Computed values

[rev-vdW-DF2] the reaction 2 Ni(CO)4(g) + 3 SiH2Cl2(g) → Ni2Si(s) + 2 SiHCl3(g) + 8 CO(g) + 2 H2(g) (remark: this method missed its lab check, putting depositions too far uphill): ΔE_elec of reaction = 3.80 eV, reaction free energy at 200 °C with each gas at 1 bar = -0.94 eV, reaction free energy at 300 °C with each gas at 1 bar = -1.83 eV, reaction free energy at 400 °C with each gas at 1 bar = -2.71 eV